Calculated properties

## Cu2Au in I4/mmm, (110) face, slab thickness = 4.3 Å
WC results
work function Φ: 5.21 eV

## PdPt2Sr6, slab model of the (10-10) surface, thickness t ≈ 13 Å (ordered-cell indices)
HSE06 results
remark: doubtful: this k-mesh is coarse for a metal
work function Φ: 2.75 eV

## Sn3Pt2MgSr2 in Cm, (010) face, slab thickness = 11.1 Å
vdW-DF3-opt1 results
work function Φ: 3.91 eV

## Al2Zr3O in P4_132, (001) face, slab thickness = 7.3 Å
r²SCAN+rVV10 results
work function Φ: 3.54 eV

## GaAgScLa, slab model of the (110) surface, thickness ~13 Å, Al replacing the outermost Ga atoms
HSE06 results
work function Φ: 3.16 eV

## PtTiSi2 in Pmn2_1, (010) face, slab thickness = 16.7 Å
PBEsol results
work function Φ: 4.00 eV

## Al4MgSr in P6/mmm, (10-10) face, slab thickness = 4.0 Å
r²SCAN+SOC results
work function Φ: 4.43 eV

## Mo6Nb5Ti in Immm, (001) face, slab thickness = 13.5 Å
vdW-DF3-opt2 results
work function Φ: 4.78 eV